Simulation summary

GaN(10-10), with one OH on each top Ga and one H on each top N, after adsorbing 2.0 HCl per nm², 0.99 nm² cell; r2SCAN+rVV10 (remark: from a provisional projection); mean ICOHP for H-O pairs where the added H binds to 1 O -9.27 eV; mean H-O bond order (ICOBI) for added H bonded to 1 O 0.76